- orthorhombic Y4Sb3Te (Pmmm), Sb-121 Mossbauer data: r²SCAN+rVV10 mean isomer shift against InSb 1.60 mm/s
- orthorhombic FeSb4 (iron antimonide) (C222_1), Sb-121 Mossbauer data: DFT-r2SCAN mean isomer shift against InSb -0.98 mm/s
- orthorhombic La3Rh4Sb4 (lanthanum rhodium antimonide) (Immm), Sb-121 Mossbauer data: DFT-r2SCAN mean isomer shift against InSb 1.76 mm/s
- monoclinic Y6BiSb5 (yttrium bismuth antimonide) (C2/m), Sb-121 Mossbauer data: r²SCAN+rVV10 mean isomer shift against InSb 1.48 mm/s
- orthorhombic Ca11AlSb9 (calcium aluminum antimonide) (Iba2), Sb-121 Mossbauer data: r²SCAN+rVV10 mean isomer shift against InSb 1.04 mm/s
- SrRhPdSb2 (P4/nmm), 121Sb Mössbauer spectrum: DFT-r2SCAN mean isomer shift against InSb 1.27 mm/s
- monoclinic ordered HfRhSb0.5As0.5 (Pm), Sb-121 Mossbauer data: DFT-r2SCAN mean isomer shift against InSb 2.79 mm/s
- Ti10AuSb5 (I422), 121Sb Mössbauer spectrum: DFT-r2SCAN mean isomer shift against InSb 2.33 mm/s
- tetragonal Au4Ba2GeSb3 (P-4m2), Sb-121 Mossbauer data: r²SCAN+rVV10 mean isomer shift against InSb -0.01 mm/s
- tetragonal Zr4Si3Sb5 (P-4m2), Sb-121 Mossbauer data: DFT-r2SCAN mean isomer shift against InSb 0.52 mm/s
- orthorhombic LaSbSe (Imm2), Sb-121 Mossbauer data: r²SCAN+rVV10 mean isomer shift against InSb -1.06 mm/s
- monoclinic Zr4Hf2C3Sb3 (C2/c), Sb-121 Mossbauer data: DFT-r2SCAN mean isomer shift against InSb 0.39 mm/s
- tetragonal SrAg2Sb2 (strontium silver antimonide) (P4/nmm), Sb-121 Mossbauer data: r²SCAN+rVV10 mean isomer shift against InSb -0.33 mm/s
- monoclinic InAl2Sb3 (indium aluminum antimonide) (Cc), Sb-121 Mossbauer data: r²SCAN+rVV10 mean isomer shift against InSb 1.14 mm/s
- tetragonal LaAuSb2 (lanthanum gold antimonide) (P4/nmm), Sb-121 Mossbauer data: r²SCAN+rVV10 mean isomer shift against InSb -0.35 mm/s
- klebelsbergite (Sb4O10SH2), Sb-121 Mossbauer data: DFT-r2SCAN mean isomer shift against InSb -5.02 mm/s
- monoclinic Ta2Ti4C3Sb3 (C2/c), Sb-121 Mossbauer data: DFT-r2SCAN mean isomer shift against InSb 0.42 mm/s
- tetragonal La2NiPd4Sb3 (lanthanum nickel palladium antimonide) (P-4m2), Sb-121 Mossbauer data: DFT-r2SCAN mean isomer shift against InSb 1.86 mm/s
- rhombohedral Ti2Fe3Sb2 (titanium iron antimonide) (R3m), Sb-121 Mossbauer data: DFT-r2SCAN mean isomer shift against InSb 3.51 mm/s
- tetragonal La8GaSb5 (lanthanum gallium antimonide) (I-4), Sb-121 Mossbauer data: r²SCAN+rVV10 mean isomer shift against InSb 1.24 mm/s
- monoclinic ordered Ca3Sb1.5As0.5 (P2_1/c), Sb-121 Mossbauer data: r²SCAN+rVV10 mean isomer shift against InSb 1.31 mm/s
- orthorhombic Mn4BiSb3 (manganese bismuth antimonide) (Pmm2), Sb-121 Mossbauer data: DFT-r2SCAN mean isomer shift against InSb -0.07 mm/s
- monoclinic antimony trioxide (C2/m), Sb-121 Mossbauer data: r²SCAN+rVV10 mean isomer shift against InSb -2.94 mm/s
- tetragonal CaIr2Sb2 (calcium iridium antimonide) (P4/nmm), Sb-121 Mossbauer data: DFT-r2SCAN mean isomer shift against InSb 2.35 mm/s